Simulation summary

compound; symmetry; case; method; remark; result; measured
BaRuPtO₆; P312; neutral vacant O site, 27-atom cell; HSE; -; "density of states within about 0.4 eV of the Fermi energy 0.038 states/eV per atom; spin polarisation near the Fermi level 70.23 %; net μ_spin per cell 6 μ_B; largest local magnetic moment (spin contribution) 1.679 μ_B"; -
Zr2CoNiSb2; Fdd2; Fe substituting for Co, 1 in 4; HSE12s; -; density of states within about 0.4 eV of the Fermi energy 0.307 states/eV per atom; -
orthorhombic Cu₂GeSe₃; Imm2; Zn-on-Cu substitution, 10% Zn; r²SCAN; -; "a 4.071 Å; b-axis length 11.72 Å; unit-cell parameter c 5.489 Å; average bond length at the dopant site (4 nearest neighbors) 2.466 Å; ΔV/V (per-atom volumes) 1.153 %"; -
PtSeTe; P3m1; neutral vacant Te site (site 4 of 4), 36-atom cell; HSE; -; density of states within about 0.4 eV of the Fermi energy 0.275 states/eV per atom; -
MgAuAg3; C2/c; Cu substituting for Mg, 1 in 6; r²SCAN; -; density of states within about 0.4 eV of the Fermi energy 0.257 states/eV per atom; -
In₅Al₃P₃As₅; Pm; Te-on-As substitution (site 5 of 5), 1 in 10; HSE; -; "calculated largest Eg near the Fermi energy 1.370 eV; calculated highest occupied to lowest unoccupied eigenvalue gap 0.000 eV"; -
Ti₂FeIr₂PdZn₂; P-4m2; -; vdW-DF-cx; -; density of states within about 0.4 eV of the Fermi energy 0.333 states/eV per atom; -
BaYAgSe₃; Cmcm; (110) facet, 12.1 Å film; GGA-PBEsol; -; conduction band minimum below the vacuum level 3.33 eV; -
NiAs-type MgTe; P63/mmc; -; DFT-LDA; -; "calculated largest Eg near the Fermi energy 0.751 eV; calculated highest occupied to lowest unoccupied eigenvalue gap 0.751 eV"; MgTe (zincblende, F-43m): band gap 3.4 eV (direct, low temperature)
Mg5GaSn; P4/mmm; Zn substituting for Ga, 1 in 8; vdW-DF2; doubtful; density of states within about 0.4 eV of the Fermi energy 0.287 states/eV per atom; -
Fe3Pt2Pd; P4/mmm; (101) surface, 10.4 Å film; MS-PBEl; -; calculated band-gap energy 0.00 eV; -
AgCu2PSe4; I-42m; (100) surface, 5.7 Å film; N12-SX; -; calculated band-gap energy 2.43 eV; -
Ir₃Rh₂; I4/mmm; (110) facet, 5.7 Å film; vdW-DF; doubtful: it includes the strain energy of another functional's geometry; surface energy 2.58 J/m2; -
B₄P₃As; I-42m; -; r²SCAN; -; hole effective mass (harmonic mean over directions) 0.260 m_e; -
Cu₂TiTe₃; P2₁/m; atomically thin sheet, 1 layer; HSE12s; doubtful; conduction band minimum below the vacuum level 4.25 eV; -
CsCl-type FeSi; -; Sn-on-Fe substitution, 25% Sn; PBEsol+DMFT; -; "largest paramagnetic-state d-shell local moment at long times 0.408 μ_B; largest instantaneous d-shell moment m_inst 1.701 μ_B"; -
Pd₂Au₂Ag₃; C2/m; (100) facet, 8.8 Å film; optB86b-vdW; doubtful: it includes the strain energy of another functional's geometry; surface energy 1.63 J/m2; -
CaPdAgZn; R3m; -; SCAN+rVV10; doubtful: it includes the strain energy of another functional's geometry; E_f -0.41 eV/atom; -
TaNb₄Mn₅; P4/mmm; (101) facet, 11.9 Å film; PET-OMat-S (machine-learned potential); -; surface energy 2.88 J/m2; -
ZrTaC₂; R-3m; vanadium-on-Zr substitution, 1 in 8; r2SCAN+SOC; -; density of states within about 0.4 eV of the Fermi energy 0.293 states/eV per atom; -
Hf₂MnCo₃; P6₃/mmc; Sc-on-Hf substitution, 1 in 12; PBEsol+DMFT; not the ground state; "largest paramagnetic-state d-shell local moment at long times 1.111 μ_B; largest instantaneous d-shell moment m_inst 2.305 μ_B"; -
ScCuIn; P6₃/mmc; (11-20) facet, 9.0 Å film; DFT-LDA; doubtful: it includes the strain energy of another functional's geometry; surface energy 1.61 J/m2; -
HfTa₄VC₄; R-3m; neutral vacant Ta site (site 1 of 2), 40-atom cell; r²SCAN; -; density of states within about 0.4 eV of the Fermi energy 0.354 states/eV per atom; -
Mg₂Al₂S₃Te₂; P-3m1; atomically thin sheet, 2 layers; r2SCAN+D3(BJ); -; ionization potential 5.52 eV; -
La2YIn3Te6; C2/m; (010) surface, 20.0 Å film; r²SCAN; -; conduction band minimum below the vacuum level 3.03 eV; -
Sr₆Sb₃O₂; I4/mmm; -; GGA-PBEsol; -; E_f -1.66 eV/atom; -
Au₅Zn₂Al₂; C2/m; (001) facet, 15.5 Å film; r²SCAN; -; density of states within about 0.2 eV of the Fermi energy 0.240 states/eV per atom; -
W₃O₈; P2/c; Ta-on-W substitution (site 1 of 2), 8.33% Ta; optB88-vdW; doubtful: the average over energy may be far from the value at the Fermi level itself, and can even change the other way; density of states within about 0.4 eV of the Fermi energy 0.388 states/eV per atom; -
K₃Na₃As₂PH₃; R3; -; HSE; -; effective mass of electrons 0.25 m_e; -
Zr2Co2Sn; Cmmm; (110) surface, 11.2 Å film; v2-sregTM; -; density of states within about 0.2 eV of the Fermi energy 0.961 states/eV per atom; -
IrRhCoCu; P3m1; Ni-on-Co substitution, 1 in 9; GGA-PBEsol; -; energy of substitution 0.15 eV; -
AgAsS; Pnma; neutral As on the S site, 48-atom cell, from the pure elements; DFT-LDA; doubtful: it includes the strain energy of another functional's geometry; E_f 1.01 eV; -